DFT results

We ran MACE-MPA-0+D3(BJ) (machine-learned potential) on P3S3O2 (I4/mmm) (remark: without LO-TO splitting) and found that its top zone-centre optical mode is 571 cm^-1. We ran PBEsol on BaLuO6I (P312) (+3% biaxial strain in the (0001) plane) (remark: without LO-TO splitting) and found that its top zone-centre optical mode is 650 cm^-1. When ZnAg2TiS4 (I-4) is calculated with r²SCAN (remark: without LO-TO splitting), the top zone-centre optical mode is 403 cm^-1. When ordered AlAs0.2Sb0.8 (R3m) (sheared by +1.5% between the [0001] and [11-20] axes) is calculated with PBEsol (remark: without LO-TO splitting), the top zone-centre optical mode is 353 cm^-1. When HgZn5S4Se2 (P3m1) is calculated with PBEsol (remark: without LO-TO splitting), the top zone-centre optical mode is 332 cm^-1. When ordered Ge0.75Sn0.25O2 (C2/m) is calculated with r²SCAN (remark: without LO-TO splitting), the top zone-centre optical mode is 828 cm^-1. When Ga3NAs2 (P3m1) (+2.4% equibiaxial strain in (10-10), other strain components zero) is calculated with MACE-MPA-0 (machine-learned potential) (remark: without LO-TO splitting), the top zone-centre optical mode is 488 cm^-1. We ran HSE06 on dizirconium silicide (I4/mcm) (remark: without LO-TO splitting) and found that its top zone-centre optical mode is 342 cm^-1.